First-principles data

SnSe, 2D sheet, both in-plane lattice constants changed by +1.5%; r2SCAN (remark: doubtful: it relaxed to a cell whose proportions differ from the given one's by over 8%); average in-plane stress (tensile positive) 0.609 N/m